Calculated properties

1. RbHoBr4 (C2/c), (331) surface: r2SCAN+rVV10 surface energy 0.15 J/m2
2. Sr4RuO6(13-41) surface (R-3c): r2SCAN (remark: may be polar) surface energy 1.15 J/m2
3. Li4Sn3V5O16(111) surface (P1): r2SCAN surface energy 0.64 J/m2
4. In5SnSb3Te(111) surface (C2221): r2SCAN+rVV10 surface energy 0.58 J/m2
5. SrSm2O4 (Fd-3m), (100) surface: r2SCAN (remark: may be polar) surface energy 1.40 J/m2
6. Tc3Ru(221) surface (Pm-3m): r2SCAN surface energy 2.73 J/m2
7. Sb2Te2S(0001) surface (R-3m): r2SCAN+rVV10 surface energy 0.16 J/m2
8. LaPd4Sb2(211) surface (P42/mnm): r2SCAN surface energy 0.98 J/m2
9. Lu2In (P63/mmc), (21-30) surface: r2SCAN surface energy 1.12 J/m2
10. Ni6GaSi(113) surface (P4/mmm): r2SCAN surface energy 2.16 J/m2
11. triclinic BiNbO4(10-1) surface: r2SCAN surface energy 0.68 J/m2
12. CuMg2GaS4(010) surface (Pmn21): r2SCAN surface energy 0.57 J/m2
13. YWN2 (Pnma), (101) surface: r2SCAN+rVV10 surface energy 2.38 J/m2
14. Cu2CdSiSeS3(11-2) surface (Cm): r2SCAN surface energy 0.53 J/m2
15. Cu2SiO3(100) surface (Cmc21): r2SCAN surface energy 0.56 J/m2
16. Ti3Zn2Ga(131) surface (Cmmm): r2SCAN surface energy 1.77 J/m2
17. MnIrO4(101) surface (I41md): r2SCAN (remark: may be polar) surface energy 1.88 J/m2
18. AgCuCdSiS4(116) surface (I-4): r2SCAN surface energy 0.52 J/m2
19. Ti2CuSi4(171) surface (Cmcm): r2SCAN surface energy 1.76 J/m2
20. Tb3Ga8 (C2/m), (11-4) surface: r2SCAN surface energy 0.90 J/m2
21. ThRhCd2(311) surface (Fm-3m): r2SCAN (remark: perhaps lowered by a distortion) surface energy 0.39 J/m2
22. Ni3RhAl4(110) surface (P4/mmm), without spin polarization: r2SCAN surface energy 1.81 J/m2
23. Cu2SiSe3(13-3) surface (Cc): r2SCAN+D4 (remark: may be polar) surface energy 0.50 J/m2
24. LiMg3Zn(100) surface (Cmcm): r2SCAN surface energy 0.80 J/m2
25. Mo3N2(11-1) surface (C2/m): r2SCAN surface energy 2.46 J/m2
26. Sr3TiTa4O15(100) surface (Pc): r2SCAN surface energy 1.18 J/m2
27. WRh(001) surface (Pmma): PBEsol surface energy 2.56 J/m2
28. PbNbO3(121) surface (Imma): r2SCAN surface energy 0.71 J/m2
29. CuCdAlTe3 (C222), (201) surface: r2SCAN surface energy 0.37 J/m2
30. ω-IrCu2Al7(112) surface: r2SCAN surface energy 1.37 J/m2
31. InNb3O9 (P21), (001) surface: PBEsol surface energy 0.88 J/m2
32. ordered CuInSe0.5S1.5(30-1) surface (C2): r2SCAN+rVV10 surface energy 0.67 J/m2